triclinic H12CuSnN2O6 [#2] was studied in r²SCAN, where its net magnetization equals 0.05 μB/atom. Within GGA-PBE, rhombohedral BaSnS2 [#166] is found to have an effective mass of electrons of 0.29 m₀.